DFT results

Al$_2$SSe$_2$ in Cc (biaxial ε$_∥$ = -1%, (010) plane) was studied in LDA, where its theoretical electronic band gap equals 2.56 eV.

Within RS-DDH, Ca$_3$Sc$_4$O$_9$ in R3 is found to have a theoretical electronic band gap of 6.52 eV.

Sb3Al3N2As4 in P3m1 was studied in r2SCAN, where its theoretical electronic band gap equals 0.00 eV.

Within HSE06, SrSnF$_6$ in Fm-3m is found to have a theoretical electronic band gap of 8.09 eV.

Within PBEsol+D3(BJ), tetragonal BaO$_2$ (uniaxial strain ∥ [110]: -1.5%) is found to have a theoretical electronic band gap of 2.10 eV.

Within r²SCAN+D3(BJ), CdO in P63/mmc (remark: doubtful: the gap is so narrow that the bands may be crossed or inverted) is found to have a theoretical electronic band gap of 0.14 eV. When CdO (Fm-3m) is measured, the optical gap is 2.1 eV (mostly optical values, may exceed electronic gap).

Be3ZnCd2S4Se2 in P1 was studied in HSE06, where its theoretical electronic band gap equals 3.41 eV.

La$_4$Te$_3$SeS$_3$ in C2 (in the Y$_4$Te$_3$SeS$_3$ lattice) was studied in DD-r²SCANH, where its theoretical electronic band gap equals 2.29 eV.